DFT results

With PBE0-D3(BJ), we obtain for the gas-phase reaction Co(OAc)3 → Co(OAc)2 + OAc a Co-O distance to the leaving ligand in the reactant of 1.908 Å, a total Wiberg-Mayer bond order to the leaving ligand of 0.81, a Bader charge on the leaving ligand in the reactant of -0.50 e and an electronic dissociation energy to unrelaxed fragments of 289 kJ/mol.
Calculations on the gas-phase reaction Co(dmap)3 → Co(dmap)2 + dmap (dmap: 1-dimethylamino-2-propoxo) with PBE0-D3(BJ) (remark: a ground state's spin is unsure) yield a Co-O distance to the leaving ligand in the reactant of 1.917 Å, a Co-N distance to the leaving ligand in the reactant of 4.474 Å, a total Wiberg-Mayer bond order to the leaving ligand of 0.46, a relaxed force constant of the bond that breaks of 169 N/m, a Bader charge on the leaving ligand in the reactant of -0.68 e and an electronic dissociation energy to unrelaxed fragments of 221 kJ/mol.